Calculated properties

Task: estimate the r2SCAN on HSE06 geometries result for a defect pair of a N interstitial and Al-site Ge in aluminium nitride (charge +1, spin 1/2, about Cs symmetry, nucleus: N with 1 N at 1.34 Å, 1 Ge at 1.83 Å and 1 Al at 1.88 Å, part of the defect and with the most spin) (remark: in a test radical the isotropic part was over 25% off the all-electron value).
Answer: a_iso(¹⁴N) 36.2 MHz and dipolar hyperfine coupling T of ¹⁴N (A∥ = A_iso + 2T) 29.9 MHz

Q: What does DD-PBE0 on HSE06 geometries give for a defect pair of Hf-site In and Hf-site Al in monoclinic hafnium(IV) oxide (P2_1/c, No. 14) (charge -1, spin 1/2, about C1 symmetry, nucleus: In with 6 O at 2.09 to 2.37 Å, part of the defect, 2.66 Å from the atom with the most spin) (remark: this charge is never the stable one; the isotropic part lacks core polarization)?
A: The Fermi contact hyperfine parameter a of ¹¹⁵In is -48.1 MHz and the b(¹¹⁵In) (A∥ = a + 2b) is 3.65 MHz.

Q: What does DD-r2SCAN give for a defect pair of a substitutional S impurity and a substitutional As impurity in germanium (lowest formation energy configuration for each q)?
A: The lowest principal value of the force dipole tensor at defect charge q = +1, Fermi level at the top of the valence band (positive when it dilates the crystal) is -2.6 eV, the intermediate principal value of the force dipole tensor (elastic dipole, positive for dilation of the crystal) in the +1 charge state, E_F at the valence band top is -2.6 eV and the highest elastic dipole principal value for the defect with charge +1, Fermi level at the top of the valence band (expansion positive) is 12.1 eV.

Task: estimate the PBEsol on HSE06 geometries result for a defect pair of B-site Si and B-site Al in h-boron nitride (at the measured lattice, charge 0, spin 1/2, about C1 symmetry, nucleus: N with 2 B at 1.42 to 1.44 Å and 1 Si at 1.70 Å, 1.7 Å from the atom with the most spin).
Answer: a_iso(¹⁴N) 19.7 MHz, dipolar hyperfine coupling T of ¹⁴N (A∥ = A_iso + 2T) 2.62 MHz, ¹⁴N quadrupole coupling constant e²qQ/h -0.94 MHz and site spin magnetisation (Voronoi-cell integration) 0.051 electrons